gas-phase ion-pair formation e⁻ + GeMe2 → GeMe⁺ + CH3⁻ + e⁻ | r²SCAN-D4//ωB97X-D3(BJ) (remark: not checked against measurements; a structure keeps a stray imaginary mode) | thermodynamic threshold (T = 0 K) 9.78 eV
Si(110), with one H on each top Si atom, aniline adsorbed, 1.25 nm² cell, gas at 10 Pa | transition-state theory on optB88-vdW//r²SCAN+rVV10 (remark: not checked against measurements) | log10 of the equilibrium site occupancy (fraction of sites) by the intact molecule at 250 °C, neglecting reactions -7.3
ZnO in the P63mc structure containing 8.8×10²⁰ hydrogen impurities per cubic centimeter on 2.08% of the oxygen lattice positions, neutral impurities periodically arranged on sites of 3m symmetry, undoped crystal's r2SCAN cell dimensions, no spin-orbit interaction | r²SCAN (remark: not checked against measurements; another form is close in energy, and other methods may prefer it) | ratio of doped to pristine band group velocity at the Fermi level, with supercell folding corrected for 0.91 | spectral weight of the unfolded band at the Fermi surface 91 % | projection of the band onto H atoms at the Fermi surface 0.6 % | replaced-atom character of the undoped band at the Fermi surface 1.2 %
monoclinic hafnium(IV) oxide, Br hopping between interstitial positions, path: the lowest for long-range travel within one plane, charge +1 | HSE (remark: a rival form or path lies close; not checked against measurements) | lowest principal component of the activation elastic dipole tensor, transition state minus the orientation average of the ground state (positive if the crystal expands) -7.4 eV | second-largest eigenvalue of the migration dipole tensor P_sad − ⟨Pgs⟩, ground state averaged over its orientations, positive sign for dilation 11.8 eV | ΔP_max, largest principal elastic dipole of the transition state after subtracting the orientation-averaged ground-state dipole (positive for dilatation of the crystal) 26.4 eV
single adsorbed copper atom on (110)-oriented molybdenum strained 1.5% in biaxial tension | r²SCAN+rVV10 | shortest distance to an Mo atom at the most stable adsorption site 2.50 angstrom | Δz from the clean surface's topmost atom, at the most stable binding site 1.85 angstrom | q_Bader at the most stable adsorption site -0.29 e | adatom local spin magnetic moment, magnitude, by Hirshfeld analysis at the energetically most favourable site 0.00 Bohr magnetons
cyclo[C(CHCH)CHCHCHCH]_ad + O_ad → cyclo[C(CHCH)CCHCHCH]_ad + OH_ad on the (211) surface of Rh | rev-vdW-DF2 (remark: not checked against measurements) | reaction energy E_rxn, non-interacting separate adsorbates -0.22 eV
the reactant complex of the gas-phase protolysis SiHCl3 + HN(CH3)2 → SiCl3N(CH3)2 + H2, singlet | r²SCAN-D4//ωB97X-D3(BJ) (remark: not checked against measurements) | enthalpy at 298 K with respect to the infinitely separated reactants -28.1 kJ/mol
amorphous Si3N4, surface groups: 4.3 NH2/nm² + 4.3 NH/nm², reaction N-H* + Hf(NMe2)4 → N-Hf(NMe2)3* + HNMe2 (Hf(NMe2)4 = tetrakis(dimethylamido)hafnium) at a full inhibitor layer of HCOOH (bound by HCOOH + NH2* → CHO2* + NH3; 4.3 per nm²), less one molecule per cell,, 1.16 nm² surface unit cell, gas-phase pressure of 10 Pa | transition-state theory on HSE06-D3(BJ)//r²SCAN+rVV10 (remark: not checked against measurements; an unconfirmed saddle; its edge-sharing tetrahedra may be unusually reactive; one patch of a glass that a learned potential made; the slab has a lower form; with estimated vibrations) | activation energy for reaction out of the adsorbed state from the Arrhenius equation at 250 °C 0.77 eV | log10[k(250 °C)/s⁻¹] for the adsorbed precursor state reacting 5.7 | log10(k_rev/s⁻¹) at 250 °C 7.6 | log10 γ (γ = reaction probability per collision) at 250 °C -6.7
Li adatom on a free-standing 1T-HfSe2 monolayer containing a single top-layer Se vacancy | rev-vdW-DF2 on r²SCAN+rVV10 geometries (remark: not checked against measurements; may not be converged; a trap on the path costs more to leave) | ΔE‡ for downward passage through the sheet, relative to the landing site on the upper face 1.11 eV | out-of-plane diffusion barrier across the sheet from the bottom side, from the landing site 1.58 eV
BePd2 in I4/mmm | HSE (remark: not checked against measurements) | ρ₀λ product along a (constant mean free path approximation) 8.97 ×10⁻¹⁶ Ω m² | (ρ₀λ)_c, constant mean free path 9.79 ×10⁻¹⁶ Ω m² | direction-averaged ρ₀λ product (constant mean free path approximation) 9.23 ×10⁻¹⁶ Ω m²
gaseous Rh(OAc)3, name: tris(acetato)rhodium | binary-encounter-Bethe (BEB) theory on Hartree-Fock orbitals with an ωB97M-V threshold (remark: not checked against measurements; its ionization threshold is unsure; Hartree-Fock's electronic state may differ from DFT's) | peak electron-impact total ionization cross section (TICS) 24.2 Å² | electron ionization (EI) cross-section peak energy 94 eV
N on O's site in amorphous In-Ga-Zn oxide (In:Ga:Zn = 2:1:1), at an O site originally bonded to Zn at 1.99 Å, Zn at 2.02 Å, In at 2.15 Å, In at 2.17 Å, Fermi level at the conduction band minimum, against ½N2 and ½O2 | r²SCAN (remark: a learned potential made the glass; not checked against measurements, and a related check on crystals missed; one site in one model) | E_f (q = -1) 4.21 eV
amorphous InGaZnO4 (cooled at 3 K/ps), O atom (bonded to 3 In and 1 Ga; 2.52 Å from the defect) at an O vacancy holding one H (charge -1; as H on metal; the missing O was bonded to 2 In and 1 Ga; nearest metals Ga at 1.7 Å, In at 1.8 Å, In at 2.2 Å, Ga at 3.3 Å and Zn at 3.5 Å) | LAK on r²SCAN geometries (remark: such values missed their lab check; a learned potential made the glass; it may ionize in a larger cell; metals trap two of the electrons, and in HSE06 such forms are almost never as stable as charge +1) | ¹⁷O C_Q 3.87 MHz
an extra La atom in amorphous SiOCN with 11% H, charge +3, Fermi level at mid-gap, mean over cells' lowest sites | PBEsol on r²SCAN geometries (remark: not checked against measurements; the glass is a bond-switching model) | E_sol (ref. bulk La) 0.79 eV | E_sol (ref. free La atom) -3.95 eV
dissociation of SiIOCH(CH2N(CH3)2)(CH3)* into dmap* and SiI* on the Ni-terminated δ-Ni2Si(100) surface (axes b < a < c), dmap: 1-dimethylamino-2-propoxide | r²SCAN+rVV10//rev-vdW-DF2 (remark: the same calculation in rev-vdW-DF2 missed its lab check; further bonds break past the saddle) | reaction barrier measured from the adsorbed reactant 0.99 eV
[Co(OH)(H2O)5]2+ cation in aqueous media, octahedral, S = 0 | ωB97M-V/SMD//B3LYP-D4 with 12 explicit outer waters | avg. total IAO charge on outer H₂O 0.66 e
a-Si2N2O (NH2: 1.7 nm⁻², OH: 3.4 nm⁻², NH: 3.4 nm⁻²), reaction O-H* + HfCp(NMe2)3 → O-Hf(NMe2)3* + CpH (HfCp(NMe2)3 = (cyclopentadienyl)tris(dimethylamido)hafnium), 1.18 nm² of surface per supercell | ωB97M-V//r²SCAN+rVV10 (remark: r2SCAN+rVV10 missed its lab check on barriers; its edge-sharing tetrahedra may be unusually reactive; one patch of a glass that a learned potential made; the slab has a lower form) | transition-state energy relative to the adsorbed state 1.11 eV | ETS − E(separated reactants) 0.08 eV
bare NiAl (110) substrate, surface Ni atom (bonded to 6 Al and 4 Ni, and to Ta of the adsorbate; 0.1 Å below the adsorbate-free surface's top heavy atom) beside intact adsorbed TaF5, 1.08 nm⁻² coverage | r²SCAN+rVV10 | shortest Ni–Al bond 2.42 angstrom | longest Ni–Al bond 2.53 angstrom | shortest Ni-Ni bond distance 2.78 angstrom | longest Ni-Ni bond distance 2.90 angstrom | Ni–Ta bond length to the adsorbate 2.48 angstrom
(0001) face of bare cobalt, ordered monolayer of the carboxylic acid C13H26O2 (R-COOH → RCOO* + ½ H2, R = dodecyl), coverage 5.44 molecules nm⁻², 2 per surface cell | optB88-vdW on rev-vdW-DF2 geometries (remark: not checked against measurements; uncertain by about 0.2 μB) | m_spin(coated FM slab) − m_spin(uncoated FM slab) 0.0 μB per molecule
the gas-phase reaction NbCl5 + H2O → NbCl4(OH) + HCl | PBE0-D3(BJ) | magnitude of the imaginary frequency at the transition state 545 cm-1 | d(O-H) of the breaking bond in the transition state 1.396 angstrom | d(Nb-Cl) of the breaking bond in the transition state 2.791 angstrom | interatomic distance between chlorine and hydrogen in the transition state, for the bond that forms 1.423 angstrom | interatomic distance between niobium and oxygen in the transition state, for the bond that forms 2.025 angstrom
cubic BAs in F-43m, interstitial H, charge -1, no free-carrier scattering, 1e20 defects/cm³ | HSE06 (partly with r²SCAN force constants) + T-matrix and Boltzmann transport (remark: the same calculation in r2SCAN missed its lab check on dopants that give free carriers; from a small supercell, whose images affect the defect strongly) | phonon thermal conductivity at 200 K 277 W m-1 K-1 | phonon thermal conductivity at 400 K 172 W m-1 K-1 | phonon thermal conductivity at 600 K 136 W m-1 K-1
NRe3 in P-6m2 | TASK (remark: not checked against measurements) | ρ₀λ product along a (constant mean free path approximation) 10.4 ×10⁻¹⁶ Ω m² | (ρ₀λ)_c, constant mean free path 6.25 ×10⁻¹⁶ Ω m² | direction-averaged ρ₀λ product (constant mean free path approximation) 8.53 ×10⁻¹⁶ Ω m²
neutral Li atom interacting with a neutral Hg atom in vacuum, ΔE = E_pair − ΣE_atom, lowest electronic state identified | scalar-relativistic CCSD(T) (remark: not checked against measurements) | E_int at R = 1.3 Å 12.88 eV | E_int at R = 1.4 Å 9.106 eV | E_int at R = 1.5 Å 6.499 eV | E_int at R = 1.6 Å 4.673 eV | E_int at R = 1.8 Å 2.407 eV | E_int at R = 2 Å 1.159 eV
4H-carborundum in P6_3mc, Se-for-C substitution, C(h) site, total magnetization 1 μ_B (q = +1) and 0 μ_B (q = 0) | r²SCAN (remark: such values missed their lab check) | Franck–Condon shift dFC in charge state +1, from the geometry of charge state 0 0.48 eV | mean number of phonons emitted (Huang–Rhys factor) on relaxing in charge state +1 from the charge 0 geometry 8.9 | effective phonon frequency ħΩ for charge state +1 in the +1/0 configuration coordinate diagram 48 meV | Franck–Condon shift dFC in charge state 0, from the geometry of charge state +1 0.29 eV | mean number of phonons emitted (Huang–Rhys factor) on relaxing in charge state 0 from the charge +1 geometry 5.0 | effective phonon frequency ħΩ for charge state 0 in the +1/0 configuration coordinate diagram 46 meV